Simulation summary

With LAK on r²SCAN geometries, we obtain for a Ga atom (bonded to 4 O; 3.69 Å from the defect) at an O vacancy (charge +2; the missing O was bonded to 1 In and 2 Ga; nearest metals In at 2.5 Å, Ga at 2.6 Å, Ga at 2.8 Å, Zn at 3.3 Å and Zn at 3.3 Å) in amorphous InGaZnO4 of low density (4.75 g/cm³) (remark: such values missed their lab check; a learned potential made the glass; the sign means little, as η is near 1) a ⁷¹Ga quadrupolar coupling constant C_Q of 11.6 MHz. With HSE06, we obtain for a V_O defect in the TaN(001)–a-HfO2–TaN(001) sandwich (in the a-HfO2 dielectric, 9.1 Å from the terminating plane of the electrode at interface 1, first shell of 4 Hf, density per area 8.0×10¹³ cm⁻²) (remark: one site in one model) a charge state at the electrode Fermi level of 0.00 e, a number of electrons transferred from the defect to the electrode (Bader) of -0.01 and a closest Hf-Hf approach across the vacancy of 3.15 Å. Calculations on SiMe2(NMe2)2 adsorbed on bare W(110) (molecular adsorption, coverage 0.88 nm⁻²) with r²SCAN+rVV10 (remark: at best metastable, as a reacted form is lower in r2SCAN+rVV10) yield a shortest bond length between an N atom of the adsorbate and an W atom of the surface of 2.38 Å, a largest Δd(Si-N) on adsorption of 0.088 Å, a largest Δd(C-N) on adsorption of 0.046 Å and a largest Δd(Si-C) on adsorption of -0.012 Å. Calculations on the reaction Hf(NCO)4(g) + e⁻ → Hf(NCO)3⁺(g) + NCO(g) + 2e⁻ with ωB97M-V//ωB97X-D3(BJ) (remark: not checked against measurements) yield a thermodynamic threshold (T = 0 K) of 12.71 eV. With PBEsol ΔSCF on r²SCAN+rVV10 geometries, we obtain for an N atom (bonded to N and C, and to Cu of the surface) of intact adsorbed benzotriazole on bare Cu(111) (coverage 1.14 per nm²) (remark: its lab check passed, but had no case like this) a N 1s core-level binding energy relative to EF (calibrated against one experimental peak) of 399.56 eV. With PBEsol on r²SCAN+rVV10 geometries, we obtain for Mg(Hf) substitutional point defect at the 180° domain wall with (010) wall plane in FE orthorhombic Pca2_1 Hf0.5Zr0.5O2 (no reversal of the tetragonal pattern, no shift between polar layers, [001]-ordered alternating cation planes, defect charge -2 e, site (0, 0, 0) in the nonpolar parent cell, areal defect density on the wall 1/(53 Å²)) (remark: not checked against measurements; the wall slides freely from some places; uncorrected for its images' field, which can attract the wall) an Eb to the domain wall (positive if attractive) of 0.045 eV. Calculations on a Fe-on-Ti substitution in tetragonal BaTiO3 with HSE06 (remark: the perfect host is probably unstable at 0 K; this method missed its lab check on levels) yield a ZPL energy for hole capture by the -2 charge state of 2.51 eV, a relaxation energy for hole capture in charge state -2 of 0.92 eV, a mean phonon energy Eph for capture of a hole by the -2 charge state of 78 meV, a lower limit of the Huang-Rhys parameter for hole capture at q = -2 of 11.9, a classical barrier height Eb for nonradiative h⁺ capture at q = -2 of 0.68 eV and a PL peak position for radiative hole capture by the -2 charge state of 1.59 eV. With r2SCAN, we obtain for C on O's site next to a vacancy of O in HfO2 (Pca21) (in its lowest form at each charge) (remark: not checked against measurements) a minimum principal component of the elastic dipole tensor for q = 0 (positive = expansive) of -4.4 eV, a median of the three elastic dipole tensor eigenvalues for the defect with charge 0 (positive when the crystal tends to expand) of 9.5 eV and a maximum eigenvalue of the elastic dipole tensor Pij for q = 0 (positive = expansive) of 15.2 eV. Calculations on an isolated 0.64 nm thick (100) slab of cubic TiN (Fm-3m) (3 layers of atoms, upper face decorated with ordered chlorine adatoms (5.6 nm⁻²), J ∥ [001], T = 300 K) with RPBE on rescaled r²SCAN geometries (remark: not checked against measurements) yield a ballistic electrical conductance per unit width with a rigid -0.2 eV shift of the Fermi level of 6.73 G₀/nm, a ballistic electrical conductance per unit width with a rigid -0.1 eV shift of the Fermi level of 6.69 G₀/nm, a ballistic electrical conductance per unit width with a rigid +0.1 eV shift of the Fermi level of 6.87 G₀/nm and a ballistic electrical conductance per unit width with a rigid +0.2 eV shift of the Fermi level of 7.98 G₀/nm. Calculations on an isolated Ru adatom at the A-type step (square microfacet) of Ag(111) with transition-state theory on r²SCAN+rVV10 (remark: this method missed its lab check on barriers; the adatom is metastable, as it's lower once it enters or rearranges the surface; only a scale, as the barrier is under 3 kT) yield a rate constant k(25 °C) per path for terrace hops of 2.4e+11 s⁻¹, a rate constant k(100 °C) per path for terrace hops of 3.2e+11 s⁻¹, a rate constant k(250 °C) per path for terrace hops of 4.5e+11 s⁻¹ and a rate constant k(400 °C) per path for terrace hops of 5.4e+11 s⁻¹. With r2SCAN, we obtain for an O atom (bonded to 1 Ga and 3 Zn; 3.64 Å from the defect) at an O vacancy (charge +2; the missing O was bonded to 2 In and 1 Ga; nearest metals In at 2.3 Å, In at 2.4 Å, Ga at 2.6 Å, Zn at 3.4 Å and Ga at 3.5 Å) in amorphous In-Ga-Zn-O (In:Ga:Zn = 3:1:2) (remark: not checked against measurements; a learned potential made the glass; without the cell's charged background, about 0.2 eV higher per unit of positive charge; with the core hole its sign may differ) a ΔEB(O 1s, initial state) with respect to the pristine-film O average of 0.51 eV and an initial-state O 1s core-level binding energy shift relative to the same atom in the defect-free structure of -0.03 eV. Calculations on the gas-phase dissociative ionization e⁻ + AlMe(hfac) → AlMe⁺ + hfac + 2 e⁻ (hfac: hexafluoroacetylacetonato) with PBE0-D3(BJ)//ωB97X-D3(BJ) (remark: not checked against measurements) yield a thermodynamic threshold (T = 0 K) of 12.95 eV. Calculations on the gas-phase reaction [BaH2]2 → 2 BaH2 with a collision-limit estimate on ωB97M-V//PBE0-D3(BJ) (remark: not checked against measurements) yield a log₁₀ of the upper-bound high-pressure-limit rate coefficient in s⁻¹ at 200 °C of -6.3, a log₁₀ of the upper-bound high-pressure-limit rate coefficient in s⁻¹ at 300 °C of -1.9 and a log₁₀ of the upper-bound high-pressure-limit rate coefficient in s⁻¹ at 400 °C of 1.1. With HSE06, we obtain for free-standing 2H-MoSe2 ML with Ta at one Mo site and an H atom adsorbed beside it (remark: the same atoms are lower as another defect; such sites, shapes and spins missed their lab check) a total spin magnetization for charge state +1 of 1 μ_B, a nearest-neighbor distance of the Ta atom (to Se) in the +1 charge state of 2.53 Å, a Bader net charge on tantalum in charge state +1 of 1.67 e, a nearest-neighbor distance of the H atom (to Se) in the +1 charge state of 1.68 Å, a height of the H atom above the outermost atomic plane (q = +1) of 0.16 Å and a Bader net charge on hydrogen in charge state +1 of -0.05 e. Calculations on the gas-phase dissociative ionization e⁻ + Si(nBu)F2 → Si(nBu)F + F⁺ + 2 e⁻ with B2GP-PLYP-D3(BJ)//ωB97X-D3(BJ) (remark: not checked against measurements) yield a thermodynamic threshold (T = 0 K) of 22.59 eV. Calculations on one Cl2 molecule in amorphous Si40C44H60 (SiC:H, [H] = 42 at.%) (most stable site in a single supercell, center 2.67 Å from the nearest unperturbed host atom, shortest guest–host distance d(Cl–H) = 2.07 Å) with PBE0-D3(BJ) on r²SCAN+rVV10 geometries (remark: not checked against measurements; the glass is a bond-switching model; for the intact gas, which may also react with the glass) yield a solution energy (relative to the free gas, negative if bound) of -0.45 eV.